With LAK, we obtain for beta-yttrium trialuminide (r2SCAN lattice parameters and atomic positions) a G/A (ballistic) across (0001) of 0.402 ×10¹⁵ S/m², a G/A (ballistic) across (10-10) of 0.372 ×10¹⁵ S/m², a G/A (ballistic) across (11-20) of 0.378 ×10¹⁵ S/m² and a G/A (ballistic) across (10-11) of 0.380 ×10¹⁵ S/m².
Calculations on a cluster of 3 molybdenum atoms on the tungsten (110) surface with half a monolayer of oxygen ordered (2×1) in threefold hollow sites (lowest-energy configuration found, surface reaction allowed) with r2SCAN+rVV10 (remark: it reacts with the surface, and a lower structure may well be missing) yield a smallest Mo-Mo separation within the cluster of 2.85 angstrom, a shortest distance to a surface O atom of 1.82 angstrom, a Σq_Bader over the cluster atoms of 2.15 e, a total Hirshfeld spin moment of the cluster of 0.0 Bohr magnetons and an energy to detach the cluster from the support with its shape held frozen (positive if bound) of 13.02 eV.
With r2SCAN+rVV10, we obtain for a top Zr atom (originally bonded to already come out onto the surface, 6.4 Å from its site, and has 6 F) carrying 2 I (the surface has 2 F fewer) on fluorinated monoclinic ZrO2(-111) surface at a F coverage of 18.0 nm⁻² (on a reconstructed surface, cell area 1.33 nm²) (remark: a state may be metastable; the surface has many rebuilt forms, and lower ones may exist; the surface is metastable, as it has a lower form) a QTAIM charge of the Zr atom of 2.49 e, a total Bader charge on the ligands of -1.03 e, an outward relaxation of the Zr atom of 0.01 angstrom, a shortest bond length between the Zr atom and the surface of 2.19 angstrom and a number of surface atoms still bonded to the Zr atom of 3.
Calculations on the gas-phase dissociative electron attachment e⁻ + C2HCl3 → CHClCCl + Cl⁻ (parent molecule: trichloroethylene) with r2SCAN-D4//ωB97X-D3(BJ) (remark: not checked against measurements) yield a thermochemical onset at 0 K of 0.09 eV.
With DFT-r2SCAN, we obtain for unsaturated Si bond on an Si atom bonded to one Ge, one O and one Si near the interface of HfO2/SiO2 on Si0.5Ge0.5(001) with the in-plane lattice constant of Si (0.6 Å beneath interface 1 in Si0.5Ge0.5, upper (001) Si0.5Ge0.5–SiO2 interface) (remark: one site in one model; the same calculation in HSE06 failed its lab check on Si and SiC) a Hubbard U of the defect level, U_eff, with q = 0 as the middle charge state of 0.86 eV.
With r2SCAN on HSE06 geometries, we obtain for Cu at an interstitial site in monoclinic hafnium oxide (charge +2, spin 1/2, about Ci symmetry, nucleus: Cu with 4 O at 1.90 to 1.91 Å and 2 Hf at 2.55 Å, part of the defect and with the most spin) (remark: not checked against measurements) a ⁶³Cu quadrupole coupling constant C_Q of 8.56 MHz.
With DFT-r2SCAN, we obtain for an O atom (bonded to 4 Zn; 3.09 Å from the defect) at an O vacancy holding one H (charge +1; as H on metal; the missing O was bonded to 2 In and 1 Zn; nearest metals Zn at 1.8 Å, In at 2.1 Å, Zn at 2.7 Å, In at 2.7 Å and Zn at 2.9 Å) in amorphous InZnO_x (In/Zn = 1/3) (remark: such values missed their lab check; a learned potential made the glass; includes a lasting rearrangement of the glass) a nuclear quadrupole coupling constant C_Q of ¹⁷O of 1.25 MHz and an electric field gradient asymmetry parameter of 0.35.
With ωB97M-V//ωB97X-D3(BJ), we obtain for RhH(CO)3 + H2 → RhH3(CO)3 (gas phase, oxidative addition) (remark: this method missed its lab check on activation energies; a lower saddle may exist) an enthalpy change at 298 K from the separated reactants to the singlet activated complex of step 2 of 2 of 1.6 kJ/mol.
Calculations on antipolar orthorhombic (Pbca) HfO2 with Al on 6.25% of the cation sites, Sc on 6.25% of the cation sites and compensating vacancies on 3.12% of the O sites (stress-free, one quasi-random Hf28Al2Sc2O62 cell) with DFT-r2SCAN (remark: not checked against measurements) yield a pseudocubic short-axis length of 5.003 angstrom, a pseudocubic lattice parameter b_pc, with a_pc ≤ b_pc ≤ c_pc of 5.045 angstrom and a long-axis lattice parameter of the pseudocubic cell of 5.195 angstrom.
With transition-state theory with Eckart tunneling on ωB97M-V//ωB97X-D3(BJ), we obtain for the gas-phase protolysis Ir(acac)3 + HCl → Ir(acac)2Cl + Hacac (Hacac: acetylacetone (enol), acac: acetylacetonate) (remark: this method missed its lab check on rates) a log₁₀ of the second-order rate constant (cm³ molecule⁻¹ s⁻¹) in the infinite-pressure limit at 100 °C of -28.7, a log₁₀ of the second-order rate constant (cm³ molecule⁻¹ s⁻¹) in the infinite-pressure limit at 200 °C of -25.4, a log₁₀ of the second-order rate constant (cm³ molecule⁻¹ s⁻¹) in the infinite-pressure limit at 300 °C of -23.2 and a log₁₀ of the second-order rate constant (cm³ molecule⁻¹ s⁻¹) in the infinite-pressure limit at 400 °C of -21.6.
With PBE0-D3(BJ), we obtain for gaseous VCl3I a R(V-Cl), central atom-ligand of 2.126 angstrom, a R(V-I), central atom-ligand of 2.487 angstrom, a q(V) of the central atom, IAO of 1.08 e and a Bader charge of the central V atom of 1.77 e.
With r2SCAN+rVV10, we obtain for the reaction Si-H + NH3 → Si-NH2 + H2 of one molecule with one Si-H bond in hydrogenated amorphous silicon nitride (SiN:H) with 20% H (modelled as Si44N62H26) (at one 1.49 Å bond picked for a low product, with the attacked Si bonded to 1 H and 3 N, and the leaving H to 1 Si) (remark: the glass is a bond-switching model) a zero-point shift in the energy of the molecular precursor state at the bond (free gas and empty glass as reference) of 0.05 eV and a zero-point energy correction to the transition-state energy relative to the free gas and the empty glass of -0.04 eV.